Compound & Symmetry & System & Functional & Remark & Result \\
\hline
silicon (100) surface, 2×1 dimer reconstruction, with one chlorine atom on each dimer atom & - & reaction Cl* + MoO2Cl2 → MoO2Cl3* (bound by one of its O in the place of that Cl), 1.18 nm² cell, gas at 10 Pa & transition-state theory on r²SCAN+rVV10 & this method missed its lab check on sticking probabilities; the product can fall back, so it assumes a further step that takes 1 s; with estimated vibrations & log10 of the site-normalised net rate (s⁻¹) at 150 °C, parallel reactions not considered -10.2; log10 of the site-normalised net rate (s⁻¹) at 250 °C, parallel reactions not considered -11.0; log10 of the site-normalised net rate (s⁻¹) at 350 °C, parallel reactions not considered -11.4; log10 of the site-normalised net rate (s⁻¹) at 450 °C, parallel reactions not considered -11.8 \\
Y + S⁻ dissociation channel of gas-phase YS⁻ & - & - & ωB97M-V//ωB97X-D3(BJ) & not checked against measurements; an atom's spin-orbit lowering may be too small & dissociation energy (T = 0 K) 4.72 eV \\
amorphous InGaZnO$_4$ cooled from the melt at 270 K/ps & - & In atom (with a share of the trapped electrons; neighbours O at 2.17, 2.22, 2.28 and 2.42 Å; nearest metal Zn at 2.64 Å; 1.41 Å from the defect) at an O vacancy (charge 0; the missing O was bonded to 2 In and 2 Zn; nearest metals In at 1.4 Å, Zn at 2.0 Å, Zn at 2.0 Å, Zn at 3.3 Å and Ga at 3.3 Å) & r2SCAN & a learned potential made the glass; the structure isn't a minimum in HSE06; includes a lasting rearrangement of the glass & number of s electrons gained within the atom's sphere on introducing the defect 0.16 \\
reaction RuOF$_4$(g) → RuOF$_3$(g) + F(g) & - & - & B2GP-PLYP-D3(BJ)//ωB97X-D3(BJ) & not checked against measurements & ΔE$_{diss}$(0 K) 3.12 eV \\
the gas-phase protolysis In(CH3)3 + HCOOH → In(HCOO)(CH3)2 + CH4 & - & - & transition-state theory with Eckart tunneling on PBE0-D3(BJ)//ωB97X-D3(BJ) & the same calculation in ωB97M-V missed its lab check on rates; overstated, as the saddle lies below the reactants & log10 of the high-pressure-limit rate constant (cm³ molecule⁻¹ s⁻¹) at 100 °C -10.8; log10 of the high-pressure-limit rate constant (cm³ molecule⁻¹ s⁻¹) at 200 °C -11.7; log10 of the high-pressure-limit rate constant (cm³ molecule⁻¹ s⁻¹) at 300 °C -12.2; log10 of the high-pressure-limit rate constant (cm³ molecule⁻¹ s⁻¹) at 400 °C -12.5 \\
interstitial hydrogen in amorphous indium gallium oxide (In:Ga = 3:1) & - & 180-atom sample no. 8, Fermi level at the conduction band minimum, against ½H2 & HISS & a learned potential made the glass; not checked against measurements; includes a lasting rearrangement of the glass & formation energy of the charge -1 defect at its most stable site as an OH group with two electrons trapped alongside -0.28 eV \\
nitrided SiO2 on the polar faces of 4H-SiC & - & Si atom (bonded to 4 O at 1.59 to 1.65 Å; 3.4 Å from the defect's centre; 2.3 Å into the amorphous SiO2 from the interface at the C face (000-1) of 4H-SiC) at interstitial O (charge +1; spin moment 1 μB; 0.8 Å into the 4H-SiC from the interface at the C face (000-1) of 4H-SiC) in a stack & HSE06 ΔSCF & atoms' shifts narrowly missed their lab check; one small model of the interface; the mean of any spin-split line; a lower structure may be missing; the frozen core made Si's shifts 12% too large in test molecules; includes this model's interface dipole & ΔE$_B$(Si 2p) relative to the mean E$_B$ inside the 4H-SiC without the defect 3.14 eV \\
gas-phase reaction Pt(vtms)(CO)3 → Pt(CO)3 + SiMe3(vinyl) & - & vtms: vinyltrimethylsilane & ωB97M-V//PBE0-D3(BJ) & not checked against measurements & bond dissociation enthalpy (BDE) at 298 K 38.3 kJ mol⁻¹; ΔG$_{rxn}$ at 298 K and 1 bar -13 kJ mol⁻¹; ΔG$_{rxn}$ at 500 K and 1 bar -51 kJ mol⁻¹; ΔG$_{rxn}$ at 700 K and 1 bar -88 kJ mol⁻¹ \\
MgO & #225 & Au$_{Mg}$, charge +1, 2 unpaired electrons, no free-carrier scattering, 1e20 defects/cm³ & HSE06 (partly with r²SCAN force constants) + T-matrix and Boltzmann transport & the same calculation in r2SCAN missed its lab check on dopants that give free carriers; leaves out scattering by the defect's spin or reorientation & phonon thermal conductivity at 300 K with the defect's mass mismatch but unchanged force constants 42.0 W m⁻¹ K⁻¹ \\
an isolated pair of neutral Mg and Os atoms & - & lowest electronic state found, head-on collision, by centre-of-mass energy & scalar-relativistic PBE0 & not checked against measurements; lacks spin-orbit coupling, which matters here & minimum interatomic separation R$_{min}$ in a collision at 1 eV 1.975 angstrom; minimum interatomic separation R$_{min}$ in a collision at 3 eV 1.825 angstrom; minimum interatomic separation R$_{min}$ in a collision at 10 eV 1.561 angstrom; minimum interatomic separation R$_{min}$ in a collision at 30 eV 1.291 angstrom; minimum interatomic separation R$_{min}$ in a collision at 100 eV 1.015 angstrom \\
α-Al$_2$O$_3$ & #167 & Pt$_{Al}$ & r²SCAN with HSE06 band edges & the carriers may be the host's own; a charge may not be stable; a further charge may be stable & most positive thermodynamically stable charge state 2 e \\
aqueous oxidation of the Ge-Si bond of GeH2(SiH3)-SiH3 (a cluster model of SiGe) by peracetic acid with HF & - & 3 further explicit waters, etchant at 1 mol/L, its parts already together, one-step oxidation & LC-ωPBE-D3(BJ)/SMD//B3LYP-D4 & this method missed its lab check; ωB97M-V's barriers for Ge and SiGe are far above those from measured etch rates & ΔG‡ at 25 °C (maximum rise in G from the reactants or any prior minimum) 128.9 kJ mol⁻¹; base-10 logarithm of the per-bond Eyring rate in s⁻¹ at 25 °C and a pre-associated etchant concentration of 1 mol L⁻¹ -9.8 \\
amorphous oxide with a metal composition of In:Ga:Zn = 1:1:2 & - & O atom (bonded to 2 In, 1 Ga and 1 Zn; 2.47 Å from the defect) at interstitial H (charge -1; as H on metal; nearest metals Ga at 1.7 Å, In at 1.9 Å, Zn at 2.7 Å, In at 3.1 Å and Zn at 3.2 Å) & LAK on r²SCAN geometries & such values missed their lab check; a learned potential made the glass; usually not the lowest form at this charge & ¹⁷O C_Q -2.28 MHz \\
hydroxyl-terminated monoclinic HfO$_2$(-111) with 2.3 terminal and 2.3 bridged OH per nm² & - & band of the skeletal bend at Hf bonded to seven O (mixed with the symmetric Hf-O stretch of OH bonded to two Hf; skeletal bend at Hf bonded to two Cl and four O; 2 modes per cell) at the reacting site after the step O-HfCl3* + H2O → O-HfCl2(OH)* + HCl (earlier: HfCl4 binds at O-H and loses Cl as HCl), 1.3 nm² cell & rev-vdW-DF2 & not checked against measurements; the product may have lower forms; less sure, as it couples to atoms that were held & IR band intensity per simulation cell (electric field along the surface normal) 13 km/mol \\
gas-phase ion-pair dissociation e⁻ + SnClBr$_2$ → SnClBr⁺ + Br⁻ + e⁻ & - & - & CCSD(T)//ωB97X-D3(BJ) & not checked against measurements & thermochemical threshold at 0 K 7.80 eV \\
gaseous Sn(iPr)(NMe2) & - & name: (dimethylamido)(isopropyl)tin & ωB97X-D3(BJ) & - & Hirshfeld charge of the tin atom 0.30 e; Hirshfeld charge on the isopropyl group -0.15 e; Hirshfeld group charge q(NMe₂) -0.15 e \\
CoF$_2$ adsorbed on the Co/Si-terminated CoSi(100) surface & - & - & rev-vdW-DF2 & some starts fell apart, so it may be short-lived & shortest interfacial Co–Si bond, adsorbate Co to surface Si 2.20 angstrom; shortest cobalt-cobalt bond from adsorbate to surface 2.43 angstrom; shortest interfacial F–Co bond, adsorbate F to surface Co 1.98 angstrom; longest intra-adsorbate Co-F bond length 1.92 angstrom \\
bixbyite Y$_2$O$_3$ & - & Y-site Mn, most favourable atomic arrangement for each defect charge & r2SCAN & not checked against measurements & ε(−1/0) − E$_v$ 2.39 eV; ∂(ε(0/-1) − E$_{VBM}$)/∂P 49 meV/GPa; ∂(E$_{CBM}$ − ε(0/-1))/∂P -21 meV/GPa \\
free-standing TiO$_2$ in the rutile structure (P42/mnm, (110) slab, thickness = 4 cation layers) & - & 2×1 cell, with 2 × (O added as a peroxide) on each face per 38 Å² cell & LDA on r²SCAN+rVV10 geometries & not checked against measurements; these methods wrongly put other TiO2 phases below rutile & energy above the bulk rutile polymorph (P42/mnm) plus free O$_2$ at 0 K 323.7 meV per cation \\
low-cristobalite SiO$_2$(101) (single-silanol coverage: 4.9 nm⁻²) & - & band of the rock of SiH3 bonded to O (2 modes per cell) at the reacting site after the step Hf-O-H* + SiH3(NiPr2) → Hf-O-SiH3* + HNiPr2 (earlier: HfCl4 binds at O-H and loses Cl as HCl, then H2O replaces the grafted group's Cl with OH, releasing HCl (three times)), 1.6 nm² cell & PBEsol & not checked against measurements; the product may have lower forms & IR band intensity per simulation cell (electric field along the surface normal) 13 km/mol \\
Mo(110)/a-SiO$_2$/Mo(110) stack with 1.8 extra O atoms per nm² & - & Mo atom (bonded to 1 Si at 2.38 Å and 10 Mo at 2.58 to 3.12 Å; in the electrode's outer plane) in a stack & r2SCAN & one small model of the interface; the stack has a lower, rebuilt form & ground-state QTAIM charge of Mo 0.01 e \\
reaction Si$_2$H$_6$* → SiH$_3$SiH$_2$* + H* on Ru/Si-terminated CsCl-type RuSi(110) & - & - & harmonic transition-state theory on RPBE//rev-vdW-DF2 & a bond is so stretched that an adsorbate may be little more than its pieces; it probably has a faster way to split & lg(k$_{rev}$/s⁻¹) at 300 °C, site-normalised, unit coverages 10.2 \\
clean TiN(100) surface & - & surface Ti atom (bonded to 5 N, and to C of the adsorbate; level with the adsorbate-free surface's top heavy atom) beside reacted hexafluorobutadiene (split into C4F5 (on Ti) and F (on Ti)), coverage 0.86 per nm² & RPBE ΔSCF on r²SCAN+rVV10 geometries & its lab check passed, but had no case like this; other products may be lower & XPS chemical shift of Ti 2p3/2 from the substrate component 0.15 eV \\
amorphous Ga2O3 & - & O atom (neighbours Ga at 1.87 Å (which has 4 O), Ga at 1.92 Å (4 O), Ga at 2.07 Å (5 O); 2.29 Å from the defect) at an O vacancy (charge +1; the missing O was bonded to 3 Ga; nearest metals Ga at 1.7 Å, Ga at 2.0 Å, Ga at 2.3 Å, Ga at 3.1 Å and Ga at 3.2 Å) & LAK on r²SCAN geometries & a learned potential made the glass; this form is never the stable one in HSE06 & s contribution to the local spin moment in the PAW sphere 0.008 electrons; n$_p$↑ − n$_p$↓ within the atomic PAW sphere 0.039 electrons \\
Pca2_1 HfO$_2$ (001) slab in vacuum (6 cation layers) & - & polar axis c, 1×2 cell, with 2 × (OH⁻ added on the positive face and H⁺ added on the negative face), doped with 1 Mg for Hf and 1 O vacancy per 52 Å² cell, dopants in the outermost cation layer at the polarization's positive face & r²SCAN on r²SCAN+rVV10 geometries & not checked against measurements & solution energy (taking up rock-salt MgO and giving off monoclinic HfO2) 0.264 eV per Mg \\
perfect crystal of C11b WSi2 & - & pulled normal to (101) at 0 K with the lateral lattice held and no shear, in its smallest cell, which allows no slip, tension positive & PBEsol & - & axial stress at an applied strain of 0% 0.4 GPa; axial stress at an applied strain of 3% 13.1 GPa; axial stress at an applied strain of 6% 23.1 GPa; axial stress at an applied strain of 9% 30.7 GPa; axial stress at an applied strain of 12% 36.1 GPa; axial stress at an applied strain of 15% 40.0 GPa \\
aqueous cleavage of the Si-H bond of Si(BH3⁻)(SiH3)(OH)-H (a cluster model of silicon with boron) by HF2⁻ & - & 3 further explicit waters, etchant at 1 mol/L, direct path with no adduct & ωB97M-V/SMD//B3LYP-D4 & this method missed its lab check; the change with temperature is unreliable; continuum solvation is poor at so high a charge & ΔG‡ at 80 °C (maximum rise in G from the reactants or any prior minimum) 104.5 kJ mol⁻¹; log₁₀(k$_{TST}$/s⁻¹) per bond (80 °C, [etchant] = 1 M) -2.6 \\
wurtzite AlN with Zr on 6.25% of the cation sites and compensating vacancies on 2.08% of the cation sites & - & (0001) film at -1% biaxial strain, one quasi-random Al44Zr3N48 cell & r²SCAN+rVV10 & this method missed its lab check & ε∞ (E ⊥ c) 4.43; electronic dielectric constant along [0001] 4.66 \\
B1 MgO with 2 substitutional Be on the Mg sublattice per 16-formula-unit supercell & - & one quasi-random cell, (001) film clamped to the lattice of TiN, space group P1 & r²SCAN+rVV10 & not checked against measurements & effective coordination number (ECoN) of Mg 5.8; maximum deviation of magnesium from its ideal crystallographic position 0.14 angstrom; maximum deviation of oxygen from its ideal crystallographic position 0.21 angstrom \\
rutile-phase TiO$_2$ containing 2 Sc in place of Ti and 1 vacant O site per 8 formula units & - & lowest arrangement found, (110) film clamped to the lattice of SnO2, space group Cm & r²SCAN+rVV10 & not checked against measurements; for one orientation of the dopants & O weight at the valence band maximum (VBM) 0.99; normalised weight w_Ti at the conduction band edge 0.91; normalised weight w_O at the conduction band edge 0.07 \\
amorphous Si$_3$N$_4$ with 4.3×10¹⁴ cm⁻² NH$_2$ and 4.3×10¹⁴ cm⁻² NH & - & reaction N-H* + SiH(NMe2)3 → N-Si(NMe2)3* + H2 (SiH(NMe2)3 = tris(dimethylamino)silane), 1.16 nm² cell & ωB97M-V//r²SCAN+rVV10 & not checked against measurements; its edge-sharing tetrahedra may be unusually reactive; one patch of a glass that a learned potential made; the slab has a lower form & final-state energy with products adsorbed, relative to reactants at infinite separation -1.30 eV; energy of the separated products relative to the separated reactants -1.28 eV \\
Ir2P & Fm-3m & - & r²SCAN + SOC + Boltzmann transport & the same calculation in r2SCAN missed its lab check; the lattice has imaginary phonons at 295 K in one or more functionals & phonon-limited electron mean free path at 295 K, calculated as ρλ divided by the phonon-limited resistivity 19.0 nm; current-weighted electron mean free path at 295 K 19.8 nm \\